Calculated properties

Calculations on the (010) surface of WIrRh (P21/m) (6.5 Å film) with PBEsol yield a surface energy σ of 2.96 J/m2.